{"compound": "diamond cubic Si", "system": "Se-B pair (Se_Si–B_Si)", "method": "r2SCAN meta-GGA", "relative energy of the most stable configuration found at 3.85 Å separation (q = +1, closest pair set to zero) [eV]": -0.01, "relative energy of the most stable configuration found at 4.52 Å separation (q = +1, closest pair set to zero) [eV]": 0.13, "relative energy of the most stable configuration found at 5.45 Å separation (q = +1, closest pair set to zero) [eV]": 0.20}
{"compound": "CuAu-ordered CuAlS₂", "system": "Al self-interstitial (Alᵢ)", "method": "r2SCAN with HSE06 band edges", "number of unpaired electrons (q = +3)": 0.00, "number of unpaired electrons (q = +2)": 1, "number of unpaired electrons (q = +1)": 0.00, "number of unpaired electrons (q = 0)": 1, "number of unpaired electrons (q = -1)": 0.00}
{"compound": "rock-salt PbTe", "space_group": "Fm3̄m, No. 225", "system": "substitutional Tl impurity at the Pb site (Tl_Pb), at the defect's most favorable μ limit", "method": "r2SCAN+rVV10 with HSE06 band edges", "remark": "further charges may be stable", "defect formation energy ΔH_D,q (q = +1, E_F = E_V) [eV]": 0.55, "defect formation energy ΔH_D,q (q = -1, E_F = E_V) [eV]": 0.40}
{"compound": "Cs₃MnO₃(001) slab", "space_group": "P1̄, No. 2", "system": "outermost layer O, subsurface Cs", "method": "r2SCAN+U", "remark": "The ionisation energy lies outside the usual range, so it may be wrong", "outward shift δz of outer O atoms with respect to mid-slab [Å]": -0.11}
{"compound": "johannsenite (CaMnSi₂O₆)", "system": "(110) face, outermost layer O, subsurface Mn, from the bulk band edges", "method": "HSE06 hybrid DFT", "ionization potential (IP) [eV]": 6.57}
{"compound": "Ba₃Sb₂S₇", "space_group": "C2/c, No. 15", "system": "substitutional Cl impurity at the S site (Cl_S), 8f site at (0.25, 0.1, 0.63)", "method": "HSE06 hybrid DFT", "(1+/1−) defect level above the top of the valence band [eV]": 1.23, "(1+/1−) defect level below the bottom of the conduction band [eV]": 1.55}
{"compound": "CrGe", "space_group": "P2₁3, No. 198", "system": "dilute P impurity", "method": "r2SCAN meta-GGA", "remark": "it replaces Ge", "dissolution enthalpy under solute-saturated conditions [eV]": 0.60, "relaxation volume ΔV_rel [Å³ per solute atom]": -5.2}
{"compound": "CaPd₃O₄(111) slab", "space_group": "Pm3̄n, No. 223", "system": "outermost layer Pd₃O₄, subsurface Ca", "method": "r2SCAN meta-GGA", "work function [eV]": 5.09}
{"compound": "SrCa₅O₆(111) slab", "space_group": "C2/m, No. 12", "system": "outermost layer Ca₂O₂, subsurface Ca₂O₂, from the bulk band edges", "method": "HSE06 hybrid DFT", "electron affinity χ [eV]": -0.08}
{"compound": "La₁₅GdO₂₄(110) slab", "space_group": "C2, No. 5", "system": "outermost layer LaO₂, subsurface La₃O₄, from the bulk band edges", "method": "HSE06 hybrid DFT", "electron affinity χ [eV]": 0.02}
{"compound": "Ba₂GaSn₃(001) slab", "space_group": "Cm, No. 8", "system": "outermost layer Sn, subsurface Ba", "method": "r2SCAN meta-GGA", "work function [eV]": 3.28}
{"compound": "Ag2Co3(P2O7)2", "space_group": "P-1", "system": "(001) surface, ending in O over Ag", "method": "r2SCAN+U", "outward shift δz of outer O atoms with respect to mid-slab [Å]": -0.11}
{"compound": "alpha-Al2O3", "space_group": "R-3c", "system": "C on O's site next to Si on Al's site", "method": "r2SCAN meta-GGA", "remark": "the host may rearrange around C_O–Si_Al(+7); C_O–Si_Al(+7) may not be converged; C_O–Si_Al(+5) has rearranged away from the named sites; C_O–Si_Al(+5) may not be converged; the host may rearrange around C_O–Si_Al(+5)", "(7+/5+) defect level above the top of the valence band [eV]": -0.35}
{"compound": "ordered MgSe₀.₈S₀.₂", "space_group": "Immm, No. 71", "system": "substitutional N impurity at the S site (N_S)", "method": "r2SCAN with HSE06 band edges", "remark": "further charges may be stable", "number of unpaired electrons (q = 0)": 1, "number of unpaired electrons (q = -1)": 0.00}
{"compound": "GaMoF₆(0001) slab", "space_group": "R3̄, No. 148", "system": "outermost layer a half-occupied layer of Ga, subsurface 3 F, from the bulk band edges", "method": "HSE06 hybrid DFT", "ionization potential (IP) [eV]": 7.26}
{"compound": "NaCaAsO₄(110) slab", "space_group": "Pnma, No. 62", "system": "outermost layer 2 O, subsurface AsO, from the bulk band edges", "method": "HSE06 hybrid DFT", "electron affinity χ [eV]": 2.68}